{"compound": "AbbA BaaB-stacked GaSe-type In₂SeTe bilayer, upper layer Te-In-In-Se and lower layer Se-In-In-Te from the bottom", "system": "sites lettered from the bottom, anions in capitals", "method": "optB86b-vdW", "remark": "not checked against measurements", "calculated E_gap [eV]": 0.83}
{"compound": "dissociation of adsorbed IrCl(CO)₃ into adsorbed Ir(CO)₃ and Cl on O-precovered Ir(111) (7.8 O atoms per nm²)", "system": "1.03 nm² cell", "method": "rev-vdW-DF2", "length of the breaking Ir-Cl bond in the transition state [Å]": 3.47, "TS imaginary mode frequency with a frozen slab (absolute value) [cm^-1]": 44, "Bader charge on the adsorbate in the transition state (net) [e]": -0.12, "ZPE(TS) − ZPE(reactant state) [eV]": -0.02}
{"compound": "gas-phase dissociation ZrCl3(hfac)⁻ → ZrCl2(hfac) + Cl⁻", "system": "hfac: hexafluoroacetylacetonato", "method": "ωB97M-V//ωB97X-D3(BJ)", "remark": "not checked against measurements", "energy of dissociation at 0 K [eV]": 3.20}
{"compound": "Ru(0001)-(2×2) with 0.25 ML of O in hcp sites", "system": "C atom (in a molecule with no bond to the surface; bonded to 2 H, O and C) of intact adsorbed SiMe3(OEt), coverage 0.99 per nm²", "method": "PBEsol ΔSCF on r2SCAN+rVV10 geometries", "remark": "not checked against measurements", "core-level C 1s binding-energy shift (relative to C bonded to 2 H, O and C in gaseous SiMe3(OEt), after adding the adsorbate-free surface's work function) [eV]": -0.52}
{"compound": "Ag substituting for one Si atom in the outermost layer of the Si/Ti-terminated C54-TiSi₂(131) surface", "system": "axes a < b < c", "method": "rev-vdW-DF2", "z(Ag) − z(top atoms of clean surface) [Å]": 0.55, "distance of Ag from the ideal lattice position [Å]": 0.55, "distance from the silver atom to its nearest silicon neighbor [Å]": 2.75, "distance from the silver atom to its nearest titanium neighbor [Å]": 2.76, "atoms-in-molecules (AIM) charge of silver [e]": -0.52, "largest atomic displacement in the host lattice [Å]": 0.11}
{"compound": "amorphous In-Zn oxide (In:Zn = 5:1)", "system": "In atom (bonded to 6 O; 3.64 Å from the defect) at an O vacancy holding one H (charge -1; as H on metal; the missing O was bonded to 3 In; nearest metals In at 1.7 Å, In at 1.9 Å, In at 2.3 Å, Zn at 3.0 Å and In at 3.8 Å)", "method": "r2SCAN meta-GGA", "remark": "not checked against measurements; a learned potential made the glass; it may ionize in a larger cell; metals trap two of the electrons, and in HSE06 such forms are almost never as stable as charge +1; without the cell's charged background, about 0.2 eV higher per unit of positive charge; with the core hole its sign may differ", "ΔE_B(In 1s, initial state) with respect to the pristine-film In average [eV]": -0.25, "initial-state indium 1s core-electron binding energy minus that of the same atom without the defect [eV]": -0.03}
{"compound": "bare β-Ga2O3(010)", "system": "Cl atom (in BCl2; bonded to B) of reacted BCl3 (split into BCl2 (on Ga and O) and Cl (on Ga)), coverage 0.73 per nm²", "method": "HSE06 ΔSCF on r2SCAN+rVV10 geometries", "remark": "not checked against measurements; the surface is metastable, as it has a lower form; other products may be lower", "ΔBE(Cl 2p3/2) vs. Cl bonded to B in BCl₃(g) [eV]": -1.60}
{"compound": "Al₇BN₈", "space_group": "No. 8", "system": "Mn_{B} defect, an ordered alloy", "method": "r2SCAN with HSE06 band edges", "remark": "less sure for a partly filled d or f shell; the host's gap may be too narrow; this method missed its lab check", "trap level E_t − E_v (2+/+) [eV]": 0.87, "trap depth E_c − E_t (2+/+) [eV]": 4.22, "trap level E_t − E_v (+/0) [eV]": 1.39, "trap depth E_c − E_t (+/0) [eV]": 3.70, "trap level E_t − E_v (0/-) [eV]": 2.30, "trap depth E_c − E_t (0/-) [eV]": 2.78}
{"compound": "HfF4(-111)", "system": "reaction Hf* + 4 F* + 4 HCl(g) → Hf vacancy + HfCl4(g) + 4 HF(g) at a top Hf atom (originally bonded to 6 F), 1.78 nm² cell", "method": "rev-vdW-DF2//r2SCAN+rVV10", "remark": "r2SCAN+rVV10 missed its lab check on which materials etch", "overall reaction energy per atom removed [eV]": 3.18}
{"compound": "gas-phase silylation reaction RuCl₄ + SiHCl₃ → Ru(SiCl₃)Cl₃ + HCl", "method": "transition-state theory with Eckart tunneling on PW6B95-D3(BJ)//ωB97X-D3(BJ)", "remark": "not checked against measurements; a ground state's spin is unsure", "log10 rate constant (cm3 molecule-1 s-1, 100 °C, high-P limit)": -28.5, "log10 rate constant (cm3 molecule-1 s-1, 200 °C, high-P limit)": -25.5, "log10 rate constant (cm3 molecule-1 s-1, 300 °C, high-P limit)": -23.6, "log10 rate constant (cm3 molecule-1 s-1, 400 °C, high-P limit)": -22.1}
{"compound": "amorphous In-Ga-Zn oxide (In:Ga:Zn = 4:1:1)", "system": "In atom (with a share of the trapped electrons; neighbours O at 2.08, 2.13, 2.27 and 2.44 Å; nearest metal In at 2.90 Å; 1.73 Å from the defect) at an O vacancy (charge 0; the missing O was bonded to 3 In; nearest metals In at 1.7 Å, In at 2.1 Å, In at 2.5 Å, In at 3.1 Å and In at 3.1 Å)", "method": "r2SCAN meta-GGA", "remark": "a learned potential made the glass; it may ionize in a larger cell", "s-electron gain inside the atomic sphere vs. the same atom with no defect": 0.12}
{"compound": "monoclinic HfO₂", "space_group": "No. 14", "system": "Ti_{Hf}–Oᵢ, charge +1, spin 1/2, about C1 symmetry, nucleus: Hf with 8 O at 2.08 to 2.35 Å, 2.17 Å from the atom with the most spin", "method": "HSE06 hybrid DFT", "remark": "the isotropic part lacks core polarization", "¹⁷⁷Hf isotropic hyperfine parameter a_iso [MHz]": -16.3, "¹⁷⁷Hf dipolar HFC A_dip (A∥ = A_iso + 2A_dip) [MHz]": -0.42}
{"compound": "monolayer MoS₂ with F substituting for S at 8.6 per nm²", "system": "recoil ejection of MoF from the surface, kick along the outward normal to the group MoF as a whole with ligands that it shared with its neighbours, which has 3 Mo-S, 2 Mo-F and 2 F-Mo bonds to the surface and whose Mo lies 1.90 Å below the highest atom, 1.40 nm² cell at 0 K, one trajectory after a recoil of 10.65 eV, the departing fragment being the kicked atoms with any ligands that hung on them, less any that have broken away", "method": "r2SCAN molecular dynamics", "fragment rise at 140.5 fs [Å]": 3.54, "fragment rise at 172.87 fs [Å]": 4.03, "fragment rise at 215.37 fs [Å]": 4.51, "fragment rise at 260.43 fs [Å]": 5.01}
{"compound": "hexagonal BN", "system": "C_{N}–Vac_{B}, at the measured lattice, charge -1, spin 1/2, about C1 symmetry, nucleus: C with 2 B at 1.56 to 1.69 Å and 1 N at 1.59 Å, part of the defect and with the most spin", "method": "HSE06 hybrid DFT", "remark": "a lower, rearranged state exists", "isotropic HFCC for ¹³C [MHz]": 74.3, "¹³C anisotropic hyperfine parameter b (A∥ = a + 2b) [MHz]": 57.8, "net spin within the atom's Voronoi cell [electrons]": 0.617, "s-orbital spin population in the atom's PAW sphere [electrons]": 0.022, "p-projected spin magnetization within the atom's PAW sphere [electrons]": 0.313}
{"compound": "H-terminated Si(111) (one H per surface Si atom)", "system": "etch step (*Si)2SiI2 → the surface without it + SiI2(g) (SiI2 leaving; once the site has reacted with 1 HI), 1.15 nm² cell", "method": "r2SCAN+rVV10", "remark": "this method missed its lab check on desorption; the product is barely a minimum", "desorption energy of the gas-phase product [eV]": 0.51}
{"compound": "F-43m GaP host with tellurium incorporated at 3.12% of the phosphorus lattice positions (7.7×10²⁰ cm⁻³)", "system": "periodic array of neutral dopants, at the undoped r2SCAN lattice, no spin-orbit coupling", "method": "HSE06 on r2SCAN geometries", "remark": "this method missed its lab check", "calculated Δ(E_C − E_V) of the pristine host with the same density n of jellium-compensated electrons [eV]": -0.030}
{"compound": "single Ta adatom on clean Ge(100)-p(2×2) with buckled dimers", "method": "transition-state theory on r2SCAN+rVV10", "remark": "this method missed its lab check on barriers; it lies within the top layers, so is no ordinary adatom; may depend on the cell and k-mesh; assumes that the spin changes freely along the path", "adatom hop rate per path along the easy diffusion direction at 25 °C [s⁻¹]": 3.7e-28, "adatom hop rate per path along the easy diffusion direction at 100 °C [s⁻¹]": 4.4e-20, "adatom hop rate per path along the easy diffusion direction at 250 °C [s⁻¹]": 7.2e-11, "adatom hop rate per path along the easy diffusion direction at 400 °C [s⁻¹]": 9.2e-06}
{"compound": "single Zr atom on freestanding graphene with a divacancy reconstructed into three pentagons and three heptagons", "method": "RPBE on r2SCAN+rVV10 geometries", "remark": "the same calculation in r2SCAN+rVV10 missed its lab check", "energy at the top of the pass-through barrier, relative to the atom far from the sheet [eV]": 0.49, "ΔE_TS for passing through the sheet (ref. adatom on pristine sheet) [eV]": 1.88}
{"compound": "amorphous indium gallium oxide with an atomic In:Ga ratio of 1:5", "system": "Ga atom (bonded to 5 O; 3.21 Å from the defect) at an O vacancy (charge +2; the missing O was bonded to 3 Ga; nearest metals Ga at 1.8 Å, Ga at 2.0 Å, Ga at 2.3 Å, Ga at 2.5 Å and Ga at 3.2 Å)", "method": "LAK on r2SCAN geometries", "remark": "such values missed their lab check; a learned potential made the glass; includes a lasting rearrangement of the glass", "gallium-71 quadrupolar coupling C_Q [MHz]": 27.2}
{"compound": "AlCl₃(ads) → AlCl₂(ads) + Cl(ads) on Al-terminated RuAl(100), acac-precovered at 2.5 nm⁻²", "system": "1.61 nm² cell, acac: acetylacetonate", "method": "optB88-vdW//rev-vdW-DF2", "remark": "the same calculation in rev-vdW-DF2 missed its lab check on clean surfaces' barriers; the saddle has no imaginary mode on a rigid slab; any barrier to entering the layer is left out", "transition-state level on the energy profile, with the gas-phase reactant as zero [eV]": -2.11}
{"compound": "zircon-type HfSiO₄", "system": "Nb_{Si} defect", "method": "r2SCAN meta-GGA", "net atomic charge of Nb from Bader analysis, defect charge state +1 [e]": 2.74, "net atomic charge of Nb from Bader analysis, defect charge state 0 [e]": 2.36, "net atomic charge of Nb from Bader analysis, defect charge state -1 [e]": 1.99, "net atomic charge of Nb from Bader analysis, defect charge state -4 [e]": 1.53, "net atomic charge of Nb from Bader analysis, defect charge state -5 [e]": 1.32}
{"compound": "CoCl₂ (101̄4) surface", "system": "ligand transfer Cl* + Al(CH3)3 → CH3* + AlCl(CH3)2, which hands CH3 to a top Co atom (originally bonded to 5 Cl), 1.49 nm² cell", "method": "HSE06-D3(BJ)//r2SCAN+rVV10", "remark": "r2SCAN+rVV10 missed its lab check on barriers; a higher saddle may lie on the way; a lower path may exist", "reaction barrier with respect to the adsorbed reactant [eV]": 0.96, "ΔE_TS (relative to the separated reactants) [eV]": -0.08, "overall energy barrier, desorption included (largest energy rise from any state to any later state) [eV]": 1.80}
{"compound": "O_i near the Al₂O₃/GaN(0001) interface", "system": "5.9 Å into the GaN from interface 1, the Ga face, (0001), of GaN against Al2O3, bonded to 4 Ga at charge +2, bonded to 3 Ga + 1 N at charge 0", "method": "HISS", "remark": "one site in one model; shallow levels aren't counted; includes a wider rearrangement of the stack; the defect moves or rebonds away from this site", "stable charge state at the VBM of GaN [e]": 2, "stable charge state at the CBM of GaN [e]": 0.00}
{"compound": "amorphous indium gallium oxide with an atomic In:Ga ratio of 1:2", "system": "hydroxyl's H at interstitial H (charge -1; with two electrons trapped on metals)", "method": "HSE06 on r2SCAN geometries", "remark": "such values missed their lab check, which had only other elements; a learned potential made the glass; some sites may ionize in a larger cell; some sites aren't minima in HSE06; most sites include a lasting rearrangement of the glass; most sites are probably less stable than at charge +1", "²H nuclear quadrupole coupling constant C_Q (mean absolute value, 33 sites) [MHz]": 0.235, "unsigned quadrupolar coupling C_Q of the ²H nucleus, lowest value among 33 sites [MHz]": 0.058, "max. absolute ²H QCC (C_Q, 33 sites) [MHz]": 0.295, "²H C_Q magnitude std. dev. (1σ, 33 sites) [MHz]": 0.048, "mean abs(C_Q) of ²H over 6 sites where the attached O is coordinated by 2 Ga [MHz]": 0.208, "mean abs(C_Q) of ²H over 4 sites where the attached O is coordinated by 2 In [MHz]": 0.250}